Calculated properties

When hexagonal CuSrSb in P-6m2 is calculated with r2SCAN+rVV10, the L* is 76, the redness (a*) is -10, the b* coordinate in CIELAB colour space is 8 and the CIELAB chroma is 12. We ran r2SCAN meta-GGA on orthorhombic In3Ni5Ge2 in Cmcm and found that its position of the reflectivity dip is 410 nm and its dip reflectance is 40 %. We ran r2SCAN+U on Co2Fe3Sb(PO4)6 in P1 and found that its cell volume per atom is 12.2 Å³/atom. We ran r2SCAN with spin–orbit coupling on triclinic C22H28I4N4O2PtS2 in P-1 and found that its spin splitting ΔE_VB is 0.00 meV, its α (VB spin splitting) is 0.00 eV Å, its spin splitting of the conduction band is 0.00 meV and its conduction-band spin-splitting coefficient α is 0.00 eV Å. We ran r2SCAN meta-GGA on ZrFe4Ga in F-43m and found that its ε′(633 nm) is 3.3 and its imaginary relative permittivity (2nk) at 633 nm is 25. When Ba2AgGa in P21/m is calculated with r2SCAN meta-GGA, the Ba 5d contribution to N(E_F) in states per eV per Ba atom is 0.40, the Ag 4d contribution to N(E_F) in states per eV per Ag atom is 0.022, the Ga 4s contribution to N(E_F) in states per eV per Ga atom is 0.019 and the Ga 4p contribution to N(E_F) in states per eV per Ga atom is 0.40. We ran r2SCAN+rVV10 on triclinic AgCeBr6 in P-1 and found that its electron effective mass m* is 1.20 m0. When cubic RhLaBa2O6 in Fm-3m is calculated with r2SCAN meta-GGA, the intraband plasma frequency is 1.55 eV, the rms band velocity at the Fermi level is 1.92 ×10⁵ m/s, the electrical resistivity times electron MFP is 42.5 ×10⁻¹⁶ Ω m² and the transport spin polarization is -100 %. When monoclinic Al2K3As3 in P2_1/m is calculated with r2SCAN+rVV10 shifted to the HSE06 gap, the refractive index n for 589 nm light polarised nearly normal to the b–c plane is 2.77, the refractive index (589 nm, 8° from c) is 2.99 and the index of refraction for b-polarized light (589 nm) is 3.08. We ran r2SCAN meta-GGA on monoclinic Ag8SeS2 in C2/m and found that its position of the reflectivity dip is 390 nm and its dip reflectance is 32 %. We ran r2SCAN meta-GGA on monoclinic GaAg3Pd6 in P2_1/m and found that its cell volume per atom is 15.5 Å³/atom. When cubic ScLiCs2Cl6 in Fm-3m is calculated with r2SCAN+rVV10, the electron effective mass m* is 3.80 m0.